Crystal & Symmetry & Case & Functional & Remark & Result \\
\hline
wurtzite GaN & P6_3mc, #186 & uniaxial strain ∥ [1-100]: -1% & PET-MAD-S 1.6 (machine-learned potential) & - & strain energy Es 1.073 meV per atom; tension-positive uniaxial stress -2.976 GPa \\
tetragonal Ti5C2N3 & I4/mmm, #139 & uniaxial strain ∥ [001]: -3% & GFN1-xTB (tight binding) & - & strain energy Es 9.147 meV per atom; tension-positive uniaxial stress -10.80 GPa \\
trigonal CdZnO2 & P3m1, #156 & +4.5% [0001]/[1-100] shear strain & LDA & doubtful: it includes the strain energy of another functional's geometry & strain energy Es 2.314 meV per atom \\
tetragonal FePtNi6 & P4/mmm, #123 & +2.4% [110]/[001] shear strain & PET-OMat-S (machine-learned potential) & - & strain energy Es 2.487 meV per atom; τ 2.884 GPa \\